DFT results

Within DFT-PBEsol, a (100) slab of MnMgGe (thickness ~8 Å, In replacing the outermost Mg atoms) is found to have a mean nearest-neighbour distance of 2.552 angstrom, a thickness t measured between outermost atomic centres of 6.183 angstrom and a first-neighbor distance from a substitutional site to the film's host atoms of 2.883 angstrom.
Zr substituting for Ti (15-fold site) in Ti3PtO (I4/mcm) (4.17% Zr) was studied in DFT-r2SCAN, where its unit cell dimension a equals 5.710 angstrom, its lattice constant c equals 8.412 angstrom, its average distance from the impurity site to the 2 nearest atoms equals 2.141 angstrom and its volumetric strain based on volume per atom equals 1.167 %.
A neutral Va_S center (site 1 of 3) in Zn7S5Se2 (Imm2) (28-atom supercell, elemental reference states) was studied in DFT-HSE06, where its ΔEf equals 3.94 eV.
AlGa2Se3 (P-1) was studied in rVV10 (remark: doubtful: it relaxed to a cell whose proportions differ from the given one's by over 8%), where its harmonic average of the effective mass of holes over crystal directions equals 0.193 m_e, its GH equals 16.78 GPa, its Hill Young's modulus EH equals 42.62 GPa, its maximum phonon frequency at Γ (simulation cell) equals 365.8 cm-1, its excess enthalpy over a mechanical mixture of R-3m GaSe and R-3m AlSe equals -13.52 meV atom⁻¹ and its VRH Poisson's ratio equals 0.270.